DFT results

With a mean-field microkinetic model on r²SCAN+rVV10//rev-vdW-DF2 (worse than guessing on published processes), we obtain for plasma-free ALD of Rh metal on Rh(111) with [RhCl(CO)2]2 and H2O (doses: 10 Pa for 2 s then 100 Pa for 10 s, with 5 s purges) (remark: this model missed its lab check; the model has no sink for the precursor's carbon, so any that stays limits growth; the slab's lower magnetic state isn't used; no growth of Rh; that may be false, as this functional puts deposition too far uphill) a net Rh growth per cycle (200 °C) of 0.00 atoms/nm². With a mean-field microkinetic model on r²SCAN+rVV10//rev-vdW-DF2 (worse than guessing on published processes), we obtain for RhSi thermal ALD with sequential RhF6 and SiH2I2 pulses on Si-terminated RhSi(011) (MnP-type cell with b < a < c) (doses: 10 Pa for 2 s then 100 Pa for 10 s, with 5 s purges) (remark: this model missed its lab check; some by-products' volatility is assumed; saturation is unsure, as dense layers rebuild the surface; self-limited growth; the amount may depend on the film's assumed reach) a net Rh growth per cycle (400 °C) of 10 atoms/nm² and a net Si growth per cycle (400 °C) of 14 atoms/nm².